Calculated properties

crystal, system, method, remark, harmonic wavenumber [cm-1]
low-cristobalite SiO2(101) (single-silanol coverage: 4.9 nm⁻²), "band of the O-H stretch of OH bonded to Si (one mode per cell) at the reacting site before the step O-SiMe3* + AlMe3 → O-AlMe2* + SiMe4 (earlier: SiMe3(NMe2) binds at O-H and loses NMe2 as HNMe2), slab model with a cell area of 1.6 nm²", PBEsol, such values missed their lab check in r2SCAN+rVV10, 3651